Simulation summary

Crystal; Space group; System; Theory; Remark; Surface energy [J/m2]
PbSn2Se2Te; P3m1; (11-20) surface, 8.6 Å film; rev-vdW-DF2; doubtful: it includes the strain energy of another functional's geometry; 0.4